Computed values

Formula; Space group; System; observed; Functional; Result
cubic Sn3Y; -; -; -; PBEsol with the coupling to phonons; Sommerfeld constant γ 10.38 mJ/(mol K²)
3R-copper gallium oxide; -; gap: HSE06, wavelength: 589, thickness: 500; -; r2SCAN with independent particles and HSE06's gap; ε∞ (IPA) 4.55
LuSn2; Cmcm; -; -; linear response in PBEsol; electron-phonon coupling constant λ 0.43
KNbO2F2; P21/m; -; -; r2SCAN+rVV10; volume 16 Å³/atom
tetragonal Ir2Ru2NdB4; P-4, tetragonal; -; -; r2SCAN+rVV10, from the Fermi surface; average plasma frequency 2.60 eV
TaNbC2; R3m; -; -; r2SCAN; computed band gap 0.0 eV
tetragonal Zn2Rh; P4/mmm, tetragonal; -; -; the learned potential PET-MAD; energy above the crystal of the most stable alternative structure found, with both relaxed and evaluated by a machine-learned potential -75 meV atom⁻¹
trigonal platinum dibismuthide; P-3m1, trigonal; -; PtBi2 (phase not stated): superconducting temperature 0.155 K; anisotropic Eliashberg theory in PBEsol; superconducting transition temperature from anisotropic Eliashberg theory 3.8 K
tetragonal Mg2Cs3Cl7; I4/mmm, tetragonal; -; -; r2SCAN+rVV10; E_form -2.3 eV/atom
orthorhombic ordered Mg0.25Cd0.75O; Pmn2_1, orthorhombic; -; -; HSE06; volume 15 Å³/atom
LiCdVO4; Cmcm; temperature: 300; -; r2SCAN; phonon thermal conductivity along the c axis at room temperature from r2SCAN Boltzmann transport calculations 6.19 W m⁻¹ K⁻¹
rhombohedral MoK3O3F3; R3, rhombohedral; -; -; r2SCAN; "clamped-ion dielectric permittivity ε(∞) 2.39; frequency of the softest optical mode at the Brillouin-zone center 77 cm⁻¹; highest zone-centre phonon wavenumber with the longitudinal-optical (LO) correction 924 cm⁻¹; average polar-mode frequency ⟨ω⟩ 126 cm⁻¹"